DFT results

SrZrAs2 (10-11) [R-3m, no. 166], top layer half a plane of Sr, then As by r2SCAN+rVV10 -> isotropic surface stress f (tensile positive) 0.6 N/m
Bi12MnO20 [C2, no. 5] by r2SCAN+U -> local magnetic moment on Mn 2.37 Bohr magnetons
Ca2VO4Cl [Pbcm, no. 57], antisite Ca on the vanadium sublattice (Ca_V) by r2SCAN with HSE06 band edges -> (+3/+2) level relative to the valence band maximum 0.95 eV, (+3/+2) level's depth below the conduction band minimum 3.98 eV, (+2/+1) level relative to the valence band maximum 1.40 eV, (+2/+1) level's depth below the conduction band minimum 3.53 eV, (+1/0) level relative to the valence band maximum 1.66 eV, donor ionization energy (+1/0) 3.27 eV
CaZn5 (0001) [P6/mmm, no. 191], top layer CaZn2, then 3 Zn and, on the other side, top layer 3 Zn, then CaZn2 by r2SCAN -> average surface formation energy 1.20 J/m^2, mean direction-averaged surface stress (tensile positive) 1.6 N/m
Mg2Al2Te2Se3 [P-3m1, no. 164] by r2SCAN+rVV10 -> single-layer electron affinity 2.92 eV, vertical distance between the top and bottom atoms of a layer 12.94 Å, lattice strain on going from bulk to free-standing monolayer 0.0 %, bulk interlayer spacing 16.57 Å, d_min (interlayer, atom to atom) 4.31 Å
CuI [P-3m1], (0001) surface, ending in I over Cu, from the bulk band edges by HSE06 -> ionization potential 5.50 eV; vs measured: CuI (F-43m): ionisation energy = 6 eV (photoemission threshold)
YMoC2 (001) [Pnma, no. 62], top layer C, then Mo by r2SCAN -> perpendicular relaxation of the outermost carbon atoms away from the slab's central plane -0.26 Å
LiCaUF8 (101) [I-4, no. 82], top layer F, then F and CaF, from the bulk band edges by r2SCAN+U -> ionization potential 7.17 eV
SrGa2Si2O8 [P21/c, no. 14], Sr-site Er (Er_Sr) by r2SCAN with HSE06 band edges -> 300 K emission peak width (FWHM) for capture of a VBM hole by the 0 charge state 0.91 eV
ordered Sr0.5Ca0.5Te (10-17) [R-3m, no. 166], top layer half a plane of Sr, then Te by r2SCAN+rVV10 -> E_surf 0.67 J/m^2
scheelite-type calcium tungstate (101), top layer CaO, then O, from the bulk band edges by r2SCAN -> E_vac − E_CBM 1.82 eV
tetragonal zircon BiVO4 [I41/amd], Mo on V's site by r2SCAN with HSE06 band edges (remark: further charges may be stable) -> number of unpaired electrons (q = +1) 0.00, number of unpaired electrons (q = 0) 1
TiSn3O8 [Immm], O migration by the vacancy mechanism, charge: -2, path: the easiest by HSE06 on a learned potential's paths -> Em 1.22 eV
ZrMnSi2 [Immm, no. 71], neutral Zr-site vacancy (V_Zr), Wyckoff position 4i (0, 0, 0.14), Zr-rich limit by r2SCAN -> energy of formation 4.01 eV
LaPdTl [P-62m], (0001) surface, ending in La3Pd over Pd2Tl3 by r2SCAN -> E_vac − EF 2.65 eV
AlN (aluminum nitride), H at an interstitial site next to Al-site Ge (H_i–Ge_Al) by HSE06 (remark: shallow levels aren't counted) -> highest stable q 2 e, lowest stable charge state -2 e
SrCaN [P3m1, no. 156] by r2SCAN+rVV10 -> E_exf 68.8 meV Å⁻², exfoliation energy 271 meV/atom, exfoliation energy from a more stable stacking 69.5 meV Å⁻², monolayer density of states at the Fermi level 0.52 per eV per atom, work function difference ΔΦ between the two faces of the monolayer 0.10 eV
monoclinic hafnium oxide, Hf-site W next to O-site C (W_Hf–C_O) by HSE06 (remark: the host may rearrange around C_O–W_Hf(+7); C_O–W_Hf(+7) may not be converged; C_O–W_Hf can rearrange into a lower defect) -> net spin magnetic moment ms at defect charge +7 1 Bohr magnetons
Sr2PtSbO6 (20-1) [C2/m, no. 12], top layer half a plane of O, then half a plane of Sb, half a plane of O and Sr by r2SCAN -> perpendicular relaxation of the outermost oxygen atoms away from the slab's central plane 0.05 Å
Ni8Ir (301) [I4/mmm, no. 139], top layer Ni8Ir, then Ni8Ir by r2SCAN -> perpendicular relaxation of the outermost nickel atoms away from the slab's central plane -0.04 Å, perpendicular relaxation of the outermost iridium atoms away from the slab's central plane -0.02 Å
Ba2MgBiSb [Cmc21, no. 36], Mg-site Li (Li_Mg), Δμ at the growth limit of lowest defect ΔHf by r2SCAN+rVV10 with HSE06 band edges -> defect formation energy of the 0 charge state for EF at the valence band edge 0.88 eV, defect formation energy of the -1 charge state for EF at the valence band edge 0.91 eV
α-quartz silica [P3221, no. 154], Na at an interstitial site next to Si-site Mg (Na_i–Mg_Si) by PBE0 (remark: the host may rearrange around Mg_Si–Na_i(+1); the host may rearrange around Mg_Si(0)) -> pairing energy (positive means attraction) for Mg_Si^0 + Na_i^+1 → (Mg_Si–Na_i)^+1 1.24 eV
CoP2 (cobalt diphosphide) [P21/c, no. 14], P-site O (O_P), atomic position 4e: 0.34, 0.63, 0.13 by r2SCAN with HSE06 band edges -> number of unpaired electrons (q = +1) 0.00, number of unpaired electrons (q = 0) 1
Ba2TiS4 [Pnma], F on S's site, site 4c at 0.19 0.25 0.4 by r2SCAN+rVV10 with HSE06 band edges (remark: further charges may be stable) -> number of unpaired electrons (q = +1) 0.00, number of unpaired electrons (q = 0) 1